1. VRu, (110)-oriented film, thickness of about 13 Å, with substitution of the outermost Ru by Cu: PBEsol magnetic moment 0.24 μ_B/atom